MoIr on AlN(10-10); DFT (r2SCAN); interfacial energy 2.98 J/m²
MgGeP2(001) [I-42d]/HfO2(001) [P42/nmc]; r2SCAN+rVV10 with HSE06 band edges; valence band step from HfO2 to MgGeP2 3.29 eV; conduction band step from HfO2 to MgGeP2 -0.93 eV